Computed values

Ni2Al3 thermal ALD (Ni(CH2CHCH2)Cp/purge/Al(C2H5)3/purge) on Al-terminated Ni2Al3(10-11), doses: 10 Pa for 2 s then 100 Pa for 10 s, with 5 s purges by a mean-field microkinetic model on optB88-vdW//rev-vdW-DF2 (worse than guessing on published processes) (remark: this model missed its lab check; growth from the precursor alone may be false; the model has no sink for the precursor's carbon, so any that stays limits growth; no growth of Ni2Al3, with solid C favoured; that may be false, as this functional puts deposition too far uphill; the co-reactant alone keeps depositing its own metal) => net number of Al atoms deposited per unit area per cycle at 200 °C 0.00 atoms/nm², net number of Ni atoms deposited per unit area per cycle at 200 °C 0.00 atoms/nm², net number of Al atoms deposited per unit area per cycle at 300 °C 0.00 atoms/nm², net number of Ni atoms deposited per unit area per cycle at 300 °C 0.00 atoms/nm², net number of Al atoms deposited per unit area per cycle at 400 °C 0.0059 atoms/nm², net number of Ni atoms deposited per unit area per cycle at 400 °C 0.00 atoms/nm²
thermal ALD of NiAl on Al/Ni-terminated NiAl(110) from Ni(acac)2, then Al(C2H5)3, doses: 10 Pa for 2 s then 100 Pa for 10 s, with 5 s purges, acac: acetylacetonate by a mean-field microkinetic model on RPBE//rev-vdW-DF2 (worse than guessing on published processes) (remark: this model missed its lab check; the model has no sink for the precursor's carbon, so any that stays limits growth; no growth of NiAl, with solid C favoured; that may be false, as this functional puts deposition too far uphill) => net number of Al atoms deposited per unit area per cycle at 300 °C 0.00 atoms/nm², net number of Ni atoms deposited per unit area per cycle at 300 °C 0.00 atoms/nm²